{"compound": "EuIr2P2", "space_group": "No. 154", "method": "r²SCAN", "formation energy [eV/atom]": -1.09}
{"compound": "RbNiBr3 (rubidium nickel tribromide)", "space_group": "No. 194", "method": "r2SCAN+rVV10", "largest atomic moment [μB]": 1.48, "magnetisation [T]": 0.00, "lead of parallel spins over the best other order [meV per magnetic atom]": -129}